According to r²SCAN on r²SCAN+rVV10 geometries, a C atom (in C6H18HfMgN3O; bonded to 3 H and N; one of 6 alike) of the adsorbed product of the step Mg-O-H* + Hf(NMe2)4 → Mg-O-Hf(NMe2)3* + HNMe2 (earlier: MgCp2 binds at O-H and loses Cp as CpH, then H2O replaces the grafted group's Cp with OH, releasing CpH) on OH-terminated α-cristobalite SiO$_2$(101) bearing 4.9 single Si–OH groups per square nanometer (surface concentration Γ = 0.61 nm⁻²) (remark: the product may have lower forms) has an atoms-in-molecules (AIM) charge on C in the ground state of 0.39 e, a Bader charge on C in the core-hole state, including the charge of the hole of -0.74 e, an adsorbate's uptake of Bader electrons in response to core ionisation (overstates the charge transfer) of 0.04 and an initial-state C 1s CLS range over like atoms (max − min) of 0.47 eV.